Computed values

Formula & Symmetry & System & Method & Density of states within about 0.2 eV of the Fermi energy [states/eV per atom] & E_strain [meV atom⁻¹] & Axial stress under uniaxial loading (tensile positive) [GPa] \\
\hline
C2HfZr & R-3m & uniaxially strained by -1.2% along [1-100] & PBE & 0.148 & 2.429 & -4.973 \\